Computed values

With r2SCAN+rVV10, we obtain for CsRbGd2Te4 (P-6m2) an asymptotic Curie temperature of -8.5 K.